{"compound": "isolated slab of 12 cation layers cleaved from bulk α-Al2O3 (corundum, R-3c) along the (10-10) plane", "system": "3 adsorbed NH3 per face per 62 Å² surface unit cell, indices based on a 4.8 × 4.8 × 13.0 Å unit cell", "method": "r2SCAN+rVV10", "remark": "not checked against measurements", "surface excess stress parallel to the cell edge of length 4.75 Å (positive values indicate tension) [N/m]": -0.56, "surface stress τ transverse to the 4.75 Å unit-cell edge (τ > 0 tensile) [N/m]": -0.19, "absolute shear surface stress along the 4.75 Å lattice vector [N/m]": 0.57}
{"compound": "single gas-phase pair of neutral Be and I atoms", "system": "lowest-energy electronic solution found, head-on encounter, energy as E_CM", "method": "scalar-relativistic CCSD(T)", "remark": "not checked against measurements", "distance of closest approach at 1 eV [angstrom]": 1.649, "distance of closest approach at 3 eV [angstrom]": 1.561, "distance of closest approach at 10 eV [angstrom]": 1.380, "distance of closest approach at 30 eV [angstrom]": 1.137, "distance of closest approach at 100 eV [angstrom]": 0.831, "distance of closest approach at 300 eV [angstrom]": 0.596}
{"compound": "gas-phase reaction Ru(cymene)(chd) → Ru(cymene) + chd", "system": "chd: 1,3-cyclohexadiene, cymene: p-cymene", "method": "r2SCAN-D4//PBE0-D3(BJ)", "remark": "not checked against measurements", "ΔH_298K of reaction [kJ mol⁻¹]": 366.6}
{"compound": "CH2OH* → CH2* + OH* on Al-terminated Al3Ti(110)", "method": "rev-vdW-DF2", "remark": "not checked against measurements", "reaction energy at infinite separation of the adsorbed species [eV]": -1.44}
{"compound": "wurtzite ZnO containing 50 at.% calcium relative to total cations", "system": "no applied stress, one quasirandom Zn24Ca24O48 supercell, lowest-energy route found for polarity inversion of 48 f.u., path unconstrained", "method": "HSE06 on r2SCAN+rVV10 geometries", "theoretical band-gap energy (at the transition state) [eV]": 3.47}
{"compound": "amorphous-phase InGaZnO4", "system": "Ga atom (bonded to 4 O; 3.07 Å from the defect) at interstitial H (charge -1; as H on metal; nearest metals Ga at 1.7 Å, Zn at 1.7 Å, Zn at 2.8 Å, Ga at 3.1 Å and Zn at 3.2 Å)", "method": "LAK on r2SCAN geometries", "remark": "such values missed their lab check; a learned potential made the glass; usually not the lowest form at this charge", "C_Q(⁷¹Ga) [MHz]": 18.4}
{"compound": "the gas-phase oxidative addition Rh(hfac)(CO)2 + H2 → RhH2(hfac)(CO)2", "system": "hfac: hexafluoroacetylacetonate", "method": "transition-state theory with Eckart tunneling on PW6B95-D3(BJ)//ωB97X-D3(BJ)", "remark": "the same calculation in ωB97M-V missed its lab check on rates; may be far slower at low pressure", "log10 k_HPL at 100 °C (k in cm³/molecule/s)": -25.4, "log10 k_HPL at 200 °C (k in cm³/molecule/s)": -22.4, "log10 k_HPL at 300 °C (k in cm³/molecule/s)": -20.5, "log10 k_HPL at 400 °C (k in cm³/molecule/s)": -19.1}
{"compound": "the gas-phase dissociation SbCl2(OMe) → SbCl(OMe) + Cl", "method": "CCSD(T)//ωB97X-D3(BJ)", "remark": "not checked against measurements", "bond strength (BDE, 0 K) [eV]": 3.57}
{"compound": "bare rutile SnO2(110)", "system": "ligand transfer O* + SOCl2 → O-SOCl* + Cl*, which hands Cl to a top Sn atom (originally bonded to 5 O), 1.29 nm² cell", "method": "r2SCAN+rVV10", "remark": "not checked against measurements; sensitive to the slab's thickness", "pre-reaction adsorption energy, negative for a bound state [eV]": -1.03, "reaction energy relative to the separated reactants [eV]": -2.92}
{"compound": "O-covered Mo(110) (0.50 ML, threefold sites, 2×1)", "system": "N atom (bonded to O and N, and to 2 Mo of the surface) of intact adsorbed N2O, coverage 0.89 × 10¹⁴ cm⁻²", "method": "r2SCAN ΔSCF on r2SCAN+rVV10 geometries", "remark": "not checked against measurements; at best metastable, as a reacted form is lower", "core-level N 1s binding-energy shift (relative to N bonded to N and O in gaseous N2O, after adding the adsorbate-free surface's work function) [eV]": -7.00, "initial-state part of the N 1s shift (relative to N bonded to N and O in gaseous N2O, after adding the adsorbate-free surface's work function) [eV]": -1.38, "final-state (screening) part of the N 1s shift (relative to N bonded to N and O in gaseous N2O, after adding the adsorbate-free surface's work function) [eV]": -5.62}
{"compound": "(100)-oriented TiO2/ZrO2 superlattice in the rutile structure", "system": "2 and 1 cation planes in turn, stress-free, space group Pnn2, the ideal rutile cell's axes", "method": "LDA", "remark": "not checked against measurements; the rutile cell can't hold a distortion that may lower it; the cell is polar, so this may be a frozen ferroelectric's response; undoped rutile TiO2 comes out much too soft", "point-charge polarization with formal ionic charges [μC/cm2]": 19.0}
{"compound": "amorphous SiO2 with 4.1 OH per nm²", "system": "reaction [CHO2]* + Ru(EtCp)2 → EtCp* + [CHO2]Ru(EtCp) (Ru(EtCp)2 = bis(ethylcyclopentadienyl)ruthenium) at a full inhibitor layer of HCOOH (bound by HCOOH + OH* → CHO2* + H2O; 4.1 per nm²), less one molecule per cell,, 1.45 nm² cell", "method": "optB88-vdW//r2SCAN+rVV10", "remark": "not checked against measurements; one patch of a glass that a learned potential made; the separated products may be too high; the slab has a lower form", "ΔE_rxn (separated reactants → separated products) [eV]": 2.22}